According to rev-vdW-DF2, a neutral Nb-on-Mo antisite (Nb(Mo)) (site 1 of 2) in NbWMo2S8 (Pmm2) (24-atom cell, from the pure elements) has a formation enthalpy of -0.6 eV. At the PBE level, a neutral vacancy on the Mg sublattice (V(Mg)) in MgGeO3 (C2/m) (30-atom cell, from the pure elements) shows a formation enthalpy of 9.5 eV. According to PBE, a neutral vacancy on the K sublattice (V(K)) in rhombohedral KNbO3 (R3m) (35-atom cell, from the pure elements) has a formation enthalpy of 4.3 eV. At the PBE level, a neutral Fe-on-Co antisite (Fe(Co)) in Fe4Co (I4/m) (25-atom cell, Co-rich) shows a formation enthalpy of 0.2 eV. At the PBEsol level, a neutral vacancy on the Mg sublattice (V(Mg)) in ordered Mg0.5Cd0.5Te (P3m1) (36-atom cell, from the pure elements) (remark: doubtful) shows a formation enthalpy of 3.7 eV. According to r2SCAN, the neutral As self-interstitial (As(i)) in cubic BAs (32-atom cell, As-rich) has a formation enthalpy of 8.2 eV. At the PBE level, a neutral Si-on-Ge antisite (Si(Ge)) (site 5 of 5) in ordered Sn0.125Ge0.625Si0.25 (P3m1) (32-atom cell, from the pure elements) shows a formation enthalpy of 0.1 eV. At the r2SCAN level, a neutral Hg interstitial in CdHg2SeTe2 (P3m1) (24-atom cell, from the pure elements) (remark: doubtful: it includes the strain energy of another functional's geometry) shows a formation enthalpy of 1.6 eV. At the vdW-DF level, a neutral vacancy on the Ca sublattice (V(Ca)) (10-fold site) in anti-K2NiF4-type Ca4Sb2O (35-atom cell, from the pure elements) shows a formation enthalpy of 3.8 eV. According to PBE+D3(BJ), a neutral Al-on-Ga antisite (Al(Ga)) (site 1 of 2) in GaAl2N3 (P3m1) (48-atom cell, from the pure elements) (remark: doubtful: it includes the strain energy of another functional's geometry) has a formation enthalpy of -1.9 eV. According to MACE-MPA-0 (machine-learned potential), a neutral Zr-on-Nb antisite (Zr(Nb)) in ZrNb2 (Fd-3m) (24-atom cell, Zr-rich) has a formation enthalpy of 0.4 eV. According to LDA, a neutral Pd-on-Pt antisite (Pd(Pt)) in L10 PtPd (P4/mmm) (under -0.5% of biaxial strain in the (001) plane, 32-atom cell, Pd-rich) (remark: doubtful: it includes the strain energy of another functional's geometry) has a formation enthalpy of 0.0 eV. At the SevenNet-l3i5 (machine-learned potential) level, a neutral C vacancy in Ta2NbCN2 (P1) (36-atom cell, from the pure elements) shows a formation enthalpy of 1.3 eV. At the r2SCAN level, a neutral vacancy on the Pt sublattice (V(Pt)) (site 1 of 2) in IrRhPt6 (P-6m2) (24-atom cell, from the pure elements) (remark: doubtful: the cells may differ in a second way, such as a distortion that only some of them made, so their differences needn't come from the stated change) shows a formation enthalpy of 0.4 eV. According to PET-OMat-S (machine-learned potential), a neutral Ti vacancy in Ti3Se4 (P63/m) (28-atom cell, Ti-rich) has a formation enthalpy of 2.3 eV. According to PET-OMat-S (machine-learned potential), a neutral N interstitial in Ta4ZnSiC2 (P-6m2) (32-atom cell, from the pure elements) has a formation enthalpy of -0.4 eV. According to MACE-MPA-0 (machine-learned potential), a neutral Ti-on-Hf antisite (Ti(Hf)) in Hf2ZrTiO8 (Cmmm) (24-atom cell, from the pure elements) has a formation enthalpy of 1.8 eV. At the PBE+D3(BJ) level, a neutral vacancy on the In sublattice (V(In)) (site 1 of 3) in In3AlPAs3 (P3m1) (32-atom cell, from the pure elements) (remark: doubtful: it includes the strain energy of another functional's geometry) shows a formation enthalpy of 2.7 eV. At the SevenNet-l3i5 (machine-learned potential) level, the neutral S self-interstitial (S(i)) in 1T-TiS2 (P-3m1) (under +1.5% of biaxial strain in the (0001) plane, 27-atom cell, Ti-rich) (remark: doubtful: it includes the strain energy of another functional's geometry) shows a formation enthalpy of 4.3 eV. At the LDA level, a neutral vacancy on the Zr sublattice (V(Zr)) in a sheet of Zr2TiSe6 (36-atom cell, from the pure elements) (remark: doubtful: it includes the strain energy of another functional's geometry) shows a formation enthalpy of 7.2 eV. At the PET-OMat-S (machine-learned potential) level, a neutral vacancy on the Si sublattice (V(Si)) (site 3 of 3) in Pb3GeSi3C5 (P3m1) (36-atom cell, from the pure elements) shows a formation enthalpy of 0.8 eV. According to PBEsol, a neutral vacancy on the O sublattice (V(O)) (site 2 of 3) in MgTiO3 (P-1) (30-atom cell, from the pure elements) (remark: doubtful: it relaxed to a cell whose proportions differ from the given one's by over 8%) has a formation enthalpy of 6.4 eV. According to r2SCAN, a neutral Ga-on-Al antisite (Ga(Al)) (next to 1 As and 3 Sb) in GaAl2As2Sb (P3m1) (24-atom cell, from the pure elements) has a formation enthalpy of 0.1 eV. At the r2SCAN level, a neutral In-on-Sc antisite (In(Sc)) in YSc2In2N5 (C2/m) (30-atom cell, from the pure elements) shows a formation enthalpy of 4.5 eV. According to MACE-MPA-0+D3(BJ) (machine-learned potential), a neutral vacancy on the Sc sublattice (V(Sc)) (site 1 of 2) in ordered Sc0.6In0.4N (C2/m) (30-atom cell, from the pure elements) has a formation enthalpy of 6.9 eV. At the MACE-MPA-0+D3(BJ) (machine-learned potential) level, a neutral Al-on-Li antisite (Al(Li)) (5-fold site) in Li4AlTaO6 (Amm2) (36-atom cell, from the pure elements) shows a formation enthalpy of 0.2 eV. According to LDA, a neutral vacancy on the Nb sublattice (V(Nb)) in a sheet of PdNb2S6 (27-atom cell, from the pure elements) (remark: doubtful: it includes the strain energy of another functional's geometry) has a formation enthalpy of 6.6 eV. At the MACE-MPA-0 (machine-learned potential) level, a neutral Ge-on-Zr antisite (Ge(Zr)) in Zr2GeSiO8 (P-4m2) (24-atom cell, from the pure elements) shows a formation enthalpy of 5.4 eV. According to MACE-MPA-0 (machine-learned potential), a neutral vacancy on the Y sublattice (V(Y)) in B1 YBi (32-atom cell, Y-rich) has a formation enthalpy of 3.5 eV. According to SevenNet-0 (machine-learned potential), a neutral Al-on-As antisite (Al(As)) in Al3PAs2 (I-4m2) (30-atom cell, from the pure elements) has a formation enthalpy of 2.4 eV. At the PBE+D3(BJ) level, a neutral S-on-Se antisite (S(Se)) in SnSSe (P63mc) (under +1.6% of biaxial strain in the (0001) plane (on the ordered crystal's own axes), 24-atom cell, from the pure elements) shows a formation enthalpy of -0.2 eV. At the PBE level, a neutral Co-on-Al antisite (10-fold site) in RuCoAl4 (R-3m) (24-atom cell, from the pure elements) (remark: doubtful: it includes the strain energy of another functional's geometry) shows a formation enthalpy of 1.1 eV.